Simulation summary

compound	space group	case	theory	remark	result	observed
TiPtSTe3	Pm, No. 6	-	r²SCAN+D3(BJ)-ATM	doubtful: it includes the strain energy of another functional's geometry	enthalpy of formation -0.73 eV atom⁻¹	-
BaYO2Cl	P4mm, No. 99	-	HSE06+BSE	-	lowest direct exciton binding energy 0.703 eV; real part of the complex refractive index at 589 nm with excitonic effects 1.995	-
In2Ga4Sb5P	Cm, No. 8	-	DFT (PBEsol)	-	enthalpy of formation -0.10 eV atom⁻¹	-
sodium actinium scandium selenide Na2AcScSe4	P2/m, No. 10	-	DFT (PBEsol)	-	lowest ω_opt(Γ) (< 0 if imaginary) 53.24 1/cm; average high-frequency dielectric constant 6.561; polarization-averaged long-wavelength refractive index 2.561	-
Sc3Cu2Al	P4/mmm	-	r²SCAN+SOC	-	DOS near E_F (about ±0.4 eV) 0.627 states/eV per atom	-
KNa2TlBrCl3	Pm, No. 6	+3% biaxial strain parallel to (001)	DFT (PBEsol)	-	strain energy per atom 4.124 meV per atom; average in-plane stress (σ_xx + σ_yy)/2 (tensile > 0) 0.781 GPa	-
MgSrRh4 intermetallic	F-43m, No. 216	-	PET-OMAD-S (machine-learned potential)	-	compression modulus 147 GPa	-
titanium gold nitride Ti3AuN	Pm-3m, No. 221	+3% biaxial strain in (001), no Poisson relaxation	PBEsol+DMFT	-	largest persistent d-electron local moment in the paramagnet 0.317 μ_B; largest instantaneous d-shell moment m_inst 1.609 μ_B; QP mass enhancement 1.385	-
niobium platinum germanide NbPtGe	P63mc, No. 186	-	DFT-LDA	-	enthalpy of formation -0.50 eV atom⁻¹	-
Sb2Se2Te	R-3m	+1.5% shear strain between [11-20] and [0001]	mTASK	-	computed minimum vertical band gap 1.090 eV	-
MoSi2-type Au2Al	-	+0.5% biaxial strain parallel to (001)	rSCAN	-	computed E_gap 0.00 eV	unstrained Au2Al (phase not stated): band gap 0 eV (metallic, no gap)
Ba3HfZrTiO9	P3m1, No. 156	-1% biaxial strain parallel to (0001)	HSE06 hybrid DFT	-	computed E_gap 4.17 eV	-
Sc2CoGa intermetallic	P4/mmm, No. 123	-	r2SCAN meta-GGA	-	DOS near E_F (about ±0.4 eV) 0.438 states/eV per atom; spin polarization around the Fermi energy 19.16 %; largest atomic spin magnetic moment 1.486 μ_B	-
calcium yttrium selenide CaYSe2	R-3m, No. 166	-	DFT (PBEsol)	-	electrical resistivity at 300 K 24.9 μΩ·cm	-
BaTeSe2	P4mm, No. 99	-1% biaxial strain parallel to (001)	WC	-	computed E_gap 0.00 eV	-
NbWV2Ge2	P4mm	-	WC	-	DOS near E_F (about ±0.2 eV) 0.739 states/eV per atom	-